DFT results

Compound	Symmetry	Method	Remark	E_mix (ref. BN and InN, both F-43m) [meV per atom]
InBN2	P-4m2	DFT-PBEsol	doubtful: the cell and its end members may not have kept one structure	592.0